Simulation summary

formula & space group & system & method & Ti–neighbour distance averaged over the 10 closest atoms [Å] \\
\hline
ZrTiPt2Si4 & Amm2 & 1 + 1 superlattice & r2SCAN meta-GGA & 2.892 \\